According to MACE-MPA-0 (machine-learned potential), As substituting for Se (site 2 of 3) in Mg2CdSe3 (Cc) (1 in 18) has a substitution energy of 1.79 eV. At the MACE-MPA-0 (machine-learned potential) level, Fe2CoPd3Ni2 (R3m) shows an enthalpy of formation of 0.06 eV atom⁻¹. At the HISS level, the (100) tetragonal GdCuOSe surface (P4/nmm, no. 129) (5.8 Å film) shows an E_vac − E_CBM of 2.56 eV. At the hybrid DFT (HSE06) level, the (110) tetragonal Ru2Ir3Zn surface (P4/mmm, no. 123) (11.5 Å film) shows a work function Φ of 5.23 eV. At the HISS level, the (100) tetragonal Ag2CuSbSe4 surface (I-42m, no. 121) (8.6 Å film) shows a calculated electronic band gap of 0.00 eV. According to DFT (r2SCAN), a neutral S vacancy in HfAg3S4 (P-43m) (32-atom cell) has a near-Fermi-level density of states (DOS, window half-width ≈ 0.4 eV) of 0.503 states/eV per atom. According to hybrid DFT (HSE06), monoclinic CdAl4SbAs2PSe (Pm, no. 6) has a calculated electronic band gap of 1.53 eV. According to GAM, neutral V_Ni (site 2 of 5) in tetragonal MoNi14Ga (P4/mmm, no. 123) (32-atom cell) has a near-Fermi-level density of states (DOS, window half-width ≈ 0.4 eV) of 1.240 states/eV per atom, a spin polarization ratio near the Fermi energy of -54.55 %, a total magnetization of the cell of 10.74 μB and a largest local spin magnetic moment μ_spin of 0.822 μB. At the r²SCAN+SOC level, tetragonal Pd4Te (P-421c, no. 114) shows a calculated electronic band gap of 0.00 eV. According to PBEsol+DMFT, Bi_Pt in LT-TiPtGe (12.5% Bi) has a highest long-lived on-site d-electron moment in the paramagnetic (PM) phase of 0.322 μB and a max. instantaneous d moment of 1.594 μB. At the DFT (LDA) level, the (10-10) hexagonal Mg3Y3Zn2Al surface (P-62m, no. 189) (6.6 Å film) (remark: doubtful: it includes the strain energy of another functional's geometry) shows a surface energy γ of 1.34 J m-2. At the hybrid DFT (HSE06) level, the (010) surface of InGaS2Se (Cm) (7.6 Å film) shows an E_vac − E_CBM of 3.94 eV. According to DFT-PBEsol, the (111) vacancy-ordered double perovskite cesium tellurium chloride surface (6.0 Å film) has a surface energy γ of 0.06 J m-2. According to DFT (r2SCAN), rhombohedral YFeGe2 (R-3m, no. 166) (remark: not the ground state) has a near-Fermi-level density of states (DOS, window half-width ≈ 0.4 eV) of 0.516 states/eV per atom, a spin polarization ratio near the Fermi energy of -44.10 % and a largest local spin magnetic moment μ_spin of 2.265 μB. According to DFT-PBEsol, tetragonal Ta8Pt (I4/mmm, no. 139) has a K0 of 222 GPa. According to DFT-PBEsol, neutral Au_Ga (site 2 of 2) in tetragonal Sc4AuGa3 (P4/mmm, no. 123) (32-atom cell, from the pure elements) (remark: doubtful) has a defect formation energy of -0.53 eV. According to rev-vdW-DF2, neutral Ga_Pt in tetragonal PtNi2Ga (I-4m2, no. 119) (32-atom cell, from the pure elements) (remark: doubtful: it includes the strain energy of another functional's geometry) has a defect formation energy of -0.03 eV. At the HSE12s level, L12 Pt3Sn (Pm-3m) shows a near-Fermi-level density of states (DOS, window half-width ≈ 0.4 eV) of 0.243 states/eV per atom. At the DFT-PBEsol level, Si_Co in CsCl-type TiCo (1 in 16) (remark: doubtful) shows a near-Fermi-level density of states (DOS, window half-width ≈ 0.4 eV) of 1.103 states/eV per atom, a spin polarization ratio near the Fermi energy of 7.30 %, a total magnetization of the cell of 9.867 μB and a largest local spin magnetic moment μ_spin of 0.789 μB. According to DFT-PBEsol, Cl_O (3-fold site) in monoclinic Na2BiSbO4 (C2, no. 5) (1 in 16) has a calculated largest spacing between adjacent energy levels near the Fermi level of 1.180 eV and a calculated energy gap between occupied and unoccupied states of 0.000 eV. According to DSH, Pd_Sc in thortveitite (scandium disilicate) (10% Pd) has a calculated largest spacing between adjacent energy levels near the Fermi level of 4.784 eV, a calculated energy gap between occupied and unoccupied states of 4.784 eV, a total magnetization of the cell of 1 μB and a largest local spin magnetic moment μ_spin of 0.732 μB. At the r²SCAN+D3(BJ) level, a two-dimensional (2D) nanosheet of rhombohedral MgS2C2O6F6 (R-3, no. 148) (1 layer) shows an electron band mass of 0.73 m_0. At the DFT (r2SCAN) level, the (110) tetragonal Mo2RuCu surface (P4mm, no. 99) (9.0 Å film) shows a near-Fermi-level density of states (DOS, window half-width ≈ 0.2 eV) of 0.914 states/eV per atom. At the SevenNet-0 (machine-learned potential) level, tetragonal ZrRh5Al4 (P4/mmm, no. 123) shows an average volume per atom of 14.3 Å³ per atom. According to TPSS, In substituting for Ge (site 2 of 2) in SiGe2N4 (P21/m) (1 in 8) (remark: doubtful: the moment doesn't fit the electron count, so bands are partly filled on this k-mesh) has a total magnetization of the cell of 0.852 μB and a largest local spin magnetic moment μ_spin of 0.197 μB. According to hybrid DFT (HSE06), tetragonal HfZr2AuN (P4/mmm, no. 123) has an average volume per atom of 17.3 Å³ per atom. At the DFT (LDA) level, the (10-10) hexagonal Mg6RhBi2 surface (P-62m, no. 189) (21.1 Å film) shows a near-Fermi-level density of states (DOS, window half-width ≈ 0.2 eV) of 0.283 states/eV per atom. At the DFT (LDA) level, the (110) monoclinic Cu2In2Sb surface (C2/m, no. 12) (10.5 Å film) shows a near-Fermi-level density of states (DOS, window half-width ≈ 0.2 eV) of 0.328 states/eV per atom. According to hybrid DFT (HSE06), the (10-10) hexagonal Zr6PdTe2 surface (P-62m, no. 189) (13.3 Å film) has a calculated electronic band gap of 0.00 eV. According to PET-OMAD-S (machine-learned potential), a neutral Mg vacancy (site 3 of 3) in Ca6Mg5Al (C2/m) (24-atom cell, from the pure elements) has a defect formation energy of 0.52 eV. According to GW (G0W0 from r²SCAN), monoclinic ordered In0.2Al0.6Ga0.2Sb (Cm, no. 8) (remark: doubtful) has an imaginary refractive index (589 nm) of 0.210. According to hybrid DFT (HSE06), the (110) tetragonal MnCo5Ga4 surface (P4/mmm, no. 123) (8.0 Å film) (remark: doubtful: it includes the strain energy of another functional's geometry) has a surface energy γ of 0.97 J m-2.